Simulation summary

A surface Zn atom (bonded to 3 O, and to F of the adsorbate; level with the adsorbate-free surface's top heavy atom) beside the adsorbed product of the step WF6 → WF5* + F* on pristine (10-10)-oriented slab of wurtzite-phase ZnO (coverage 0.75 × 10¹⁴ cm⁻²) was studied in HSE06 ΔSCF on r2SCAN+rVV10 geometries (remark: its lab check passed, but had no case like this; the product may have lower forms), where its XPS chemical shift of Zn 2p3/2 from the substrate component equals 0.30 eV.